Calculated properties

Ba$_4$P$_3$ [#55] / r2SCAN+rVV10 / mean electron mass 0.85 m_e
OsPr$_2$NaO$_6$ [#14] / r²SCAN / shear modulus 58.6 GPa / Young's modulus 152 GPa / Poisson ratio 0.29 / density 7.42 g/cm³ / hydrostatic bulk modulus 123 GPa / universal anisotropy index 0.22
ZnPt$_3$Sc$_4$ [#166] / r²SCAN / nearest neighbours (Sc–Pt) 2.79 Å / nearest neighbours (Sc–Zn) 2.87 Å
CrPtSbO$_6$ [#102] / r2SCAN+U / mean spins with what they induce (Cr) 3 μB